Calculated properties

* K3Bi3Ti4V2O18 (space group Pm): HSE06 theoretical minimum vertical gap between the valence and conduction bands 3.19 eV